crystal  space group  system  functional  remark  result
Heusler VFe2Al  -  -  AM05  -  density of states within about 0.2 eV of the Fermi energy 0.117 states/eV per atom
YLuAu6  #25  +1.5% uniaxial strain along [001], other dimensions held  PBEsol  -  density of states within about 0.2 eV of the Fermi energy 0.328 states/eV per atom; strain-induced change in total energy 2.639 meV/atom; uniaxial normal stress (compression negative) 2.960 GPa
Rh2Al2Si  #164  -  PBEsol  -  density of states within about 0.2 eV of the Fermi energy 0.389 states/eV per atom; Voigt–Reuss–Hill shear modulus 75.96 GPa; Hill-averaged Young's modulus 199.8 GPa; single-crystal elastic constant C11 275.0 GPa; single-crystal elastic constant C12 151.5 GPa; single-crystal elastic constant C13 118.5 GPa
Pd2AgCu2In  #187  at 16 GPa  WC  -  density of states within about 0.2 eV of the Fermi energy 0.347 states/eV per atom
1T-PtSe2  -  -  r2SCAN+D3(BJ)  -  density of states within about 0.2 eV of the Fermi energy 0.154 states/eV per atom; average Fermi velocity 3.426 10⁵ m/s
Nb2CoAl4  #8  -  r2SCAN+rVV10  -  density of states within about 0.2 eV of the Fermi energy 0.399 states/eV per atom; spin polarization near EF -3.34 %; largest local magnetic moment (spin contribution) 1.504 μB
RuCu3Al3  R3m  -  WC  -  density of states within about 0.2 eV of the Fermi energy 0.508 states/eV per atom
UFeGa  #189  +2.4% uniaxial strain along [0001], other dimensions held  r2SCAN  doubtful  density of states within about 0.2 eV of the Fermi energy 1.230 states/eV per atom; spin polarization near EF 48.93 %; largest local magnetic moment (spin contribution) 2.136 μB
Sc2TiN3  #164  on the lattice of Sc2HfN3  v2-sregTM  -  density of states within about 0.2 eV of the Fermi energy 0.259 states/eV per atom
TiVO3  #221  -  WC  not the ground state  density of states within about 0.2 eV of the Fermi energy 0.749 states/eV per atom; spin polarization near EF 99.54 %; largest local magnetic moment (spin contribution) 2.620 μB
MnFe3Ga4  #123  on the lattice of MnFe3Al4  PBEsol  -  density of states within about 0.2 eV of the Fermi energy 0.965 states/eV per atom; spin polarization near EF -64.50 %; largest local magnetic moment (spin contribution) 2.199 μB; magnetocrystalline anisotropy energy (positive for an easy axis) 0.043 meV/atom; magnetocrystalline anisotropy energy density (positive for an easy axis) 0.580 MJ/m³; orbital magnetic moment μL of the most magnetic species 0.036 μB
TiCr5Ga2  #115  -  rev-vdW-DF2  -  density of states within about 0.2 eV of the Fermi energy 0.805 states/eV per atom
FeNi2Au  #166  -  LDA  -  density of states within about 0.2 eV of the Fermi energy 0.979 states/eV per atom; average Fermi velocity 3.364 10⁵ m/s; spin polarization near EF -65.55 %; largest local magnetic moment (spin contribution) 2.777 μB
Ag2AuSn4  #12  -  optB88-vdW  -  density of states within about 0.2 eV of the Fermi energy 0.435 states/eV per atom
La4ZrN5  I4/m  -  PBEsol  -  density of states within about 0.2 eV of the Fermi energy 0.207 states/eV per atom; Voigt–Reuss–Hill shear modulus 75.78 GPa; Hill-averaged Young's modulus 193.3 GPa; single-crystal elastic constant C11 251.1 GPa; single-crystal elastic constant C12 98.89 GPa; single-crystal elastic constant C13 89.86 GPa
NbCo4Ga3  I4/mmm  -  PBEsol  -  density of states within about 0.2 eV of the Fermi energy 0.416 states/eV per atom; spin polarization near EF 40.00 %; largest local magnetic moment (spin contribution) 0.601 μB; magnetocrystalline anisotropy energy (positive for an easy axis) 0.020 meV/atom; magnetocrystalline anisotropy energy density (positive for an easy axis) 0.269 MJ/m³; orbital magnetic moment μL of the most magnetic species 0.017 μB
PbMoF6  #148  -  r2SCAN  -  density of states within about 0.2 eV of the Fermi energy 0.943 states/eV per atom; spin polarization near EF 100 %; largest local magnetic moment (spin contribution) 1.755 μB
ZrTi5AlAs2  #38  -  r2SCAN-L  -  density of states within about 0.2 eV of the Fermi energy 0.439 states/eV per atom
NiCu  #156  at 2 GPa  WC  -  density of states within about 0.2 eV of the Fermi energy 1.133 states/eV per atom; average Fermi velocity 2.526 10⁵ m/s; spin polarization near EF -59.24 %; largest local magnetic moment (spin contribution) 0.428 μB
RhGe  Pnma  +0.75% shear strain between [010] and [001]  optB86b-vdW  -  density of states within about 0.2 eV of the Fermi energy 0.485 states/eV per atom; strain-induced change in total energy 0.190 meV/atom; shear stress σs 0.541 GPa
Hf2OCl5  #139  -2% biaxial strain in the (001) plane  r2SCAN  -  density of states within about 0.2 eV of the Fermi energy 0.293 states/eV per atom; strain-induced change in total energy 11.73 meV/atom; average in-plane normal stress (+ tensile, − compressive) -3.460 GPa
CaLaAuCd  F-43m  on the lattice of CaLaAuZn  PBEsol  -  density of states within about 0.2 eV of the Fermi energy 0.663 states/eV per atom; average Fermi velocity 4.312 10⁵ m/s; Voigt–Reuss–Hill shear modulus 24.22 GPa; Hill-averaged Young's modulus 65.54 GPa; single-crystal elastic constant C11 95.91 GPa; single-crystal elastic constant C12 63.56 GPa
UPdSb2  #129  -  PBEsol+SOC  not the ground state  density of states within about 0.2 eV of the Fermi energy 1.418 states/eV per atom; largest local magnetic moment (spin contribution) 1.345 μB; magnitude of the largest atomic orbital magnetic moment 2.450 μB
Mn2CoAl3  #123  -3% biaxial strain in the (001) plane  PBEsol  -  density of states within about 0.2 eV of the Fermi energy 0.442 states/eV per atom; spin polarization near EF -20.28 %; largest local magnetic moment (spin contribution) 2.282 μB; magnetocrystalline anisotropy energy (positive for an easy axis) 0.108 meV/atom; magnetocrystalline anisotropy energy density (positive for an easy axis) 1.443 MJ/m³; orbital magnetic moment μL of the most magnetic species 0.024 μB